We ran r2SCAN on GaPd₂Mg₃Y₃ (P-62m, no. 189) and found that its wavelength at the reflectance minimum is 420 nm and its reflectance at the dip is 50 %. When CsBC₄N₄ (I4₁/a, no. 88) is calculated with r2SCAN, the ⟨q_Bader⟩(Cs) is 0.93 e, the ⟨q_Bader⟩(B) is 2.13 e, the ⟨q_Bader⟩(C) is 0.59 e and the ⟨q_Bader⟩(N) is -1.35 e. When RuSc₂Si₂ (C2/m, no. 12) is calculated with r2SCAN, the orbital-resolved DOS at E_F for Sc 3d (eV⁻¹ per Sc atom) is 0.80, the orbital-resolved DOS at E_F for Ru 4d (eV⁻¹ per Ru atom) is 0.53 and the orbital-resolved DOS at E_F for Si 3p (eV⁻¹ per Si atom) is 0.20. We ran r2SCAN+rVV10 on C₁₄H₁₆N₄S₂Si (P-1, no. 2) and found that its valence-band separation E_v1 − E_v2 is 0.09 eV. When AcMoP₂O₈ (P-3, no. 147) is calculated with r2SCAN+U, the ⟨q_Bader⟩(Ac) is 2.42 e, the ⟨q_Bader⟩(Mo) is 2.12 e, the ⟨q_Bader⟩(P) is 3.88 e and the ⟨q_Bader⟩(O) is -1.54 e. When ZrEuF₇ (P2₁, no. 4) is calculated with r2SCAN, the depth of the other spin channel's band edge below the valence band maximum is 1.15 eV and the spin splitting between the conduction band edges is 3.73 eV. When Ag7Zn2Sn2 (Cm) is calculated with r2SCAN, the g(E_F) is 0.23 per eV per atom. When WAgO₄ (P2/c, no. 13) is calculated with HSE06, the calculated minimum direct band gap is 1.50 eV. When K2NiPd2O6 (C2/m) is calculated with r2SCAN+U, the VB1–VB2 splitting in the spin channel of the VBM is 0.00 eV. When CaWON2 (P1) is calculated with r2SCAN, the shear modulus μ is 86.7 GPa, the tensile modulus is 219 GPa, the Poisson coefficient is 0.26, the theoretical density is 7.33 g/cm^3, the hydrostatic bulk modulus is 146 GPa and the universal elastic anisotropy index is 0.61. When Zn₁₁CrZr (C2/m, no. 12) is calculated with r2SCAN, the mean Bader basin volume V_Bader of Zr is 16.7 Å^3, the mean Bader basin volume V_Bader of Cr is 12.6 Å^3 and the mean Bader basin volume V_Bader of Zn is 14.8 Å^3. When Pa₂LuO₆ (Immm, no. 71) is calculated with r2SCAN, the volume-normalised absorption cross-section of a small spherical particle in water over 400–700 nm is 0.74 μm²/μm³ and the volume-normalised absorption cross-section of a small spherical particle in water over 700–1350 nm is 6.9 μm²/μm³. We ran r2SCAN on Pt₄Mn₃Sc (Pmma, no. 51) and found that its Sc 3d orbital occupancy per atom is 1.9, its normalized first moment of the occupied Sc 3d projected density of states about E_F is -3.05 eV, its Mn 3d orbital occupancy per atom is 5.5, its normalized first moment of the occupied Mn 3d projected density of states about E_F is -3.29 eV, its Pt 5d orbital occupancy per atom is 9.1 and its normalized first moment of the occupied Pt 5d projected density of states about E_F is -3.59 eV. When Sc2Te3 (P-1) is calculated with r2SCAN+rVV10, the mean Bader basin volume V_Bader of Sc is 11.7 Å^3 and the mean Bader basin volume V_Bader of Te is 41.8 Å^3. We ran r2SCAN shifted to the HSE06 gap on Nb₂TmRb₃O₈ (P-3m1, no. 164) and found that its refractive index at 589 nm (E ⊥ c) is 1.79 and its index of refraction along c at a wavelength of 589 nm is 1.85. We ran r2SCAN on Ga₄Ir₂Ru (I4/mmm, no. 139) and found that its Ga quadrupolar coupling constant C_Q (absolute value) is 39.0 MHz and its frequency of the uppermost Ga NQR line is 19.5 MHz.